First-principles data

Within r2SCAN+D3(BJ)-ATM+SOC, zircon-type LuVO4 (I41/amd) (+1.2% uniaxial strain along [001]) is found to have a strain-induced change in total energy of 1.506 meV/atom and a uniaxial stress σ (positive in tension) of 3.138 GPa.

CaMg2P2 (P-3m1) was studied in GGA-PBEsol, where its electron band mass equals 0.40 m_e.